| Formula | Symmetry | Case | Functional | Remark | Result |
|---|---|---|---|---|---|
| AgCa | R-3m, rhombohedral | - | PET-OMat-S (machine-learned potential) | - | B_0 36 GPa |
| PbGeSSe | Pmn2_1, orthorhombic | (100) facet, 8.1 Å slab | revTPSS | - | CBM depth below vacuum 3.66 eV |
| SnGeSiN4 | Cc | - | r²SCANh | - | calculated largest spacing between adjacent energy levels near the Fermi level 2.850 eV; calculated HOMO-LUMO gap 2.850 eV |
| 2H-WSSe | - | free-standing 2D crystal, 1L nanosheet | r²SCAN+rVV10 | doubtful | ionization potential (IP) 5.96 eV |
| Ti2Zr2NbHfN6 | Pm, monoclinic | - | DFT-PBE | - | electronic density of states near the Fermi level (within about 0.4 eV) 0.416 states/eV per atom |
| GeSb2Te4 | R-3m | - | rSCAN | doubtful: the average over energy may be far from the value at the Fermi level itself, and can even change the other way | electronic density of states near the Fermi level (within about 0.4 eV) 0.453 states/eV per atom |
| NbTi2N3 | I4/mmm, tetragonal | neutral missing N atom (next to 4 Nb and 2 Ti), 30-atom cell, chemical potentials of the pure elements | DFT-r2SCAN | doubtful: it includes the strain energy of another functional's geometry | E_f 1.30 eV |
| Ir5Ru | C2/m, monoclinic | (010) facet, 16.2 Å slab | DFT (LDA) | - | work function φ 5.23 eV |
| Co2Fe3 | - | film, in (0001) orientation,, approximately 8 Å thick, {111} in cubic notation, with palladium replacing the outermost cobalt | DFT-PBE | - | total magnetic moment per atom 2.07 μ_B/atom |
| brucite (H2MgO2) | - | free-standing 2D crystal, 1L nanosheet | vdW-DF-cx | - | ionization potential (IP) 4.52 eV |
| MoPBr | P6_3mc, hexagonal | free-standing 2D crystal, layer count 3 | r²SCAN+D3(BJ)-ATM | doubtful | work function φ 5.86 eV |
| Sc3Ga2N5 | C2/m | - | PET-OMAD-S+D3(BJ) (machine-learned potential) | - | volume per atom 10.3 Å3/atom |
| wurtzite zinc monosulfide | - | (10-10) facet, 13.1 Å slab | PET-OMAD-S+D3(BJ) (machine-learned potential) | - | surface energy γ 0.74 J/m^2 |
| GaIn3N2As2 | Pm, monoclinic | - | PET-OMat-S (machine-learned potential) | - | G_H 31.78 GPa; isotropic Young's modulus in the Voigt–Reuss–Hill (VRH) scheme 83.62 GPa; maximum zone-centre vibrational frequency of the computational cell 486.1 1/cm; ΔH_mix relative to In2NAs (Pmc21) and Ga2NAs (Pmc21) 48.87 meV per atom; Poisson's ratio (Hill) 0.316; calculated Vickers hardness (empirical relation) 4.798 GPa |
| In4AlSb5 | I-4 | - | DFT (LDA) | doubtful: it includes the strain energy of another functional's geometry | enthalpy of formation -0.07 eV/atom |
| AlGaSc2O6 | R3, rhombohedral | - | DFT-r2SCAN | - | volume per atom 10.2 Å3/atom |